1. PSeCl in P21/m: optB88-vdW cell volume per atom 23.2 A^3/atom
2. V3Ni2 in I4/mmm, uniaxially strained by +1% along [001]: r²SCAN mean transverse strain ε_trans -0.279 %
3. MgYPdAg in F-43m: PBEsol (remark: without LO-TO splitting) top zone-centre optical mode 223 cm⁻¹
4. TiNb3 in P4/nmm: PET-MAD-S 1.6 (machine-learned potential) cell volume per atom 18.0 A^3/atom
5. Ta5Mo in C2/m, lattice fixed to that of V5Mo: r²SCAN (remark: without LO-TO splitting) top zone-centre optical mode 308 cm⁻¹
6. Cd2Zn3S2Se3 in R3m, biaxially strained by +2% in the (11-20) plane: AM05 computed direct band gap 0.528 eV
7. Al2SiS in I-42d, uniaxially strained by +1% along [100]: PET-MAD-S 1.6 (machine-learned potential) κl,avg (300 K) 25.40 W/mK, phonon thermal conductivity κph in the plane normal to c at room temperature 25.96 W/mK, c-axis component of the lattice thermal conductivity tensor at room temperature 24.29 W/mK, average κL at room temperature (isotopically pure) 25.61 W/mK
8. B19 MoRh in Pmma: OFR2 DOS near EF (about ±0.2 eV) 0.775 states/eV per atom, average vF 5.081 10⁵ m/s